DFT results

DFT (r2SCAN) predicts that Si at the Σ17 (530)[001] symmetric tilt boundary in bcc W (one solute per 0.88 nm² of GB, occupying the W site that is most compressed) (remark: this method missed its lab check) has a segregation energy from a substitutional site in bulk W (negative if bound) of -0.70 eV.